Task: estimate the r2SCAN result for the (001) surface of Ca2Mg2As2O [I4/mmm].
Answer: ionisation energy 3.28 eV